First-principles data

Calculations on Sr⁺ production in the gas phase through e⁻ + SrCl → Sr⁺ + Cl + 2e⁻ with ωB97M-V//ωB97X-D3(BJ) (remark: not checked against measurements) yield a 0 K thermochemical limit for the reaction of 9.91 eV.

With CCSD(T)//ωB97X-D3(BJ), we obtain for the gas-phase ion-pair formation e⁻ + SiOF2 → SiOF⁺ + F⁻ + e⁻ (remark: not checked against measurements) a 0 K thermochemical limit for the reaction of 12.90 eV.

Calculations on electron-impact cracking of HfFCl gas to HfCl⁺ + F + 2e⁻ with CCSD(T)//ωB97X-D3(BJ) (remark: not checked against measurements; spin-contaminated) yield a 0 K thermochemical limit for the reaction of 13.87 eV.

Calculations on the gas-phase dissociative ionization e⁻ + ZrCpCl3 → ZrCl3⁺ + Cp + 2 e⁻ with B2GP-PLYP-D3(BJ)//ωB97X-D3(BJ) (remark: not checked against measurements) yield a 0 K thermochemical limit for the reaction of 12.27 eV.

With r2SCAN-D4//ωB97X-D3(BJ), we obtain for the gas-phase dissociative electron attachment e⁻ + ZnMeBr → ZnMe + Br⁻ (remark: not checked against measurements) a 0 K thermochemical limit for the reaction of 0.80 eV.

With PBE0-D3(BJ)//ωB97X-D3(BJ), we obtain for the gas-phase ion-pair formation e⁻ + SiH3(hfac) → SiH3⁺ + hfac⁻ + e⁻ (hfac: hexafluoroacetylacetonato) (remark: not checked against measurements) a 0 K thermochemical limit for the reaction of 8.18 eV.

Calculations on the dissociative (e,2e) ionization of gas-phase InH(OH₂) to H₂O⁺ and neutral InH with ωB97M-V//ωB97X-D3(BJ) (remark: not checked against measurements) yield a 0 K thermochemical limit for the reaction of 12.74 eV.

With ωB97M-V//ωB97X-D3(BJ), we obtain for the gas-phase ion-pair formation e⁻ + dioxane → C4H7O2⁺ (SMILES [CH]1COCCO1) + H⁻ + e⁻ (parent molecule: 1,4-dioxane) (remark: not checked against measurements) a 0 K thermochemical limit for the reaction of 9.68 eV.

Calculations on the process e⁻ + BH(AsH₃) → BH⁻ + AsH₃ (DEA, gas phase) with PBE0-D3(BJ)//ωB97X-D3(BJ) (remark: not checked against measurements; a ground state's spin is unsure; a species has a lower, rearranged form; the neutral has a lower form) yield a 0 K thermochemical limit for the reaction of 0.45 eV.

Calculations on the gas-phase dissociative electron attachment e⁻ + CF3CF=CHF → CHF=CF⁻ + CF3 (parent molecule: (Z)-1,2,3,3,3-pentafluoropropene) with B2GP-PLYP-D3(BJ)//ωB97X-D3(BJ) (remark: not checked against measurements) yield a 0 K thermochemical limit for the reaction of 2.64 eV.

Calculations on the process GeOBr(g) + e⁻ → GeBr(g) + O⁺(g) + 2e⁻ with ωB97M-V//ωB97X-D3(BJ) (remark: not checked against measurements) yield a 0 K thermochemical limit for the reaction of 17.76 eV.

Calculations on the gas-phase dissociative electron attachment e⁻ + GaCl2(OiPr) → GaCl2 + OiPr⁻ with ωB97M-V//ωB97X-D3(BJ) (remark: not checked against measurements) yield a 0 K thermochemical limit for the reaction of 1.97 eV.

With PBE0-D3(BJ)//ωB97X-D3(BJ), we obtain for the gas-phase dissociative ionization e⁻ + nPrNH2 → C2H5⁺ + CH2NH2 + 2 e⁻ (parent molecule: propylamine) a 0 K thermochemical limit for the reaction of 11.44 eV.

With PBE0-D3(BJ)//ωB97X-D3(BJ), we obtain for the dissociative (e,2e) ionization of gas-phase Mo(CO)(NO) to CO⁺ and neutral Mo(NO) (remark: not checked against measurements; a ground state's spin is unsure) a 0 K thermochemical limit for the reaction of 15.24 eV.

Calculations on gas-phase BH₃⁺ production via e⁻ + BH₃(PH₃) → BH₃⁺ + PH₃ + 2e⁻ with CCSD(T)//ωB97X-D3(BJ) (remark: not checked against measurements) yield a 0 K thermochemical limit for the reaction of 12.88 eV.

With r2SCAN-D4//ωB97X-D3(BJ), we obtain for NI(g) + e⁻ → N(g) + I⁻(g) (remark: not checked against measurements) a 0 K thermochemical limit for the reaction of -1.12 eV.

Calculations on the gas-phase dissociative ionization e⁻ + ZrMeF3 → ZrF3 + CH3⁺ + 2 e⁻ with B2GP-PLYP-D3(BJ)//ωB97X-D3(BJ) (remark: not checked against measurements) yield a 0 K thermochemical limit for the reaction of 12.89 eV.

With PBE0-D3(BJ)//ωB97X-D3(BJ), we obtain for the process CFClBrI(g) + e⁻ → CFClBr(g) + I⁺(g) + 2e⁻ a 0 K thermochemical limit for the reaction of 12.14 eV.

With B2GP-PLYP-D3(BJ)//ωB97X-D3(BJ), we obtain for the dipolar dissociation (DD) channel e⁻ + TiHCl₂ → Cl⁻ + [TiHCl]⁺ + e⁻ (gas phase) (remark: not checked against measurements) a 0 K thermochemical limit for the reaction of 8.97 eV.

Calculations on the gas-phase dissociative electron attachment e⁻ + HfCpF2 → HfCpF + F⁻ with PBE0-D3(BJ)//ωB97X-D3(BJ) (remark: not checked against measurements) yield a 0 K thermochemical limit for the reaction of 3.46 eV.

Calculations on the gas-phase dissociative ionization e⁻ + C2F5I → CF2I + CF3⁺ + 2 e⁻ (parent molecule: pentafluoroiodoethane) with ωB97M-V//ωB97X-D3(BJ) yield a 0 K thermochemical limit for the reaction of 12.85 eV.

Calculations on the gas-phase ion-pair formation e⁻ + SiH2(nBu) → SiH2⁻ + nBu⁺ (rearranged) + e⁻ with PBE0-D3(BJ)//ωB97X-D3(BJ) (remark: not checked against measurements) yield a 0 K thermochemical limit for the reaction of 8.55 eV.

Calculations on the gas-phase dissociative ionization e⁻ + HfCl2(OtBu) → HfCl(OtBu)⁺ + Cl + 2 e⁻ with ωB97M-V//ωB97X-D3(BJ) (remark: not checked against measurements) yield a 0 K thermochemical limit for the reaction of 11.81 eV.

Calculations on gas-phase GeH⁺ production via e⁻ + GeH(GeH₃) → GeH⁺ + GeH₃ + 2e⁻ with r2SCAN-D4//ωB97X-D3(BJ) (remark: not checked against measurements) yield a 0 K thermochemical limit for the reaction of 10.26 eV.

Calculations on gas-phase Ir(OAc)⁺ production via e⁻ + Ir(OAc)₂ → Ir(OAc)⁺ + OAc + 2e⁻ with B2GP-PLYP-D3(BJ)//ωB97X-D3(BJ) (remark: not checked against measurements) yield a 0 K thermochemical limit for the reaction of 12.74 eV.

With r2SCAN-D4//ωB97X-D3(BJ), we obtain for the gas-phase dissociative electron attachment e⁻ + Si(NHtBu)2 → Si(NHtBu) + NHtBu⁻ (remark: not checked against measurements) a 0 K thermochemical limit for the reaction of 3.07 eV.

Calculations on the gas-phase dissociative ionization e⁻ + Ga(NMe2) → Ga⁺ + NMe2 + 2 e⁻ with ωB97M-V//ωB97X-D3(BJ) (remark: not checked against measurements) yield a 0 K thermochemical limit for the reaction of 8.98 eV.

With B2GP-PLYP-D3(BJ)//ωB97X-D3(BJ), we obtain for the process e⁻ + As(SH)₂ → As(SH) + SH⁻ (dissociative attachment, gas phase) (remark: not checked against measurements) a 0 K thermochemical limit for the reaction of 0.33 eV.

Calculations on the gas-phase dissociative electron attachment e⁻ + CuEt → Cu⁻ + C2H5 with PBE0-D3(BJ)//ωB97X-D3(BJ) (remark: not checked against measurements) yield a 0 K thermochemical limit for the reaction of 0.96 eV.

Calculations on the gas-phase ion-pair formation e⁻ + InF3(PMe3) → InF2(PMe3)⁺ + F⁻ + e⁻ with B2GP-PLYP-D3(BJ)//ωB97X-D3(BJ) (remark: not checked against measurements) yield a 0 K thermochemical limit for the reaction of 8.04 eV.

With PBE0-D3(BJ)//ωB97X-D3(BJ), we obtain for the gas-phase dissociative ionization e⁻ + Ru(EtCp)Et(CO)2 → Ru(EtCp)Et(CO)⁺ + CO + 2 e⁻ (remark: not checked against measurements) a 0 K thermochemical limit for the reaction of 8.52 eV.

Calculations on dissociative electron attachment to gas-phase SiClBr₃ yielding Br⁻ and SiClBr₂ with r2SCAN-D4//ωB97X-D3(BJ) (remark: not checked against measurements) yield a 0 K thermochemical limit for the reaction of 0.38 eV.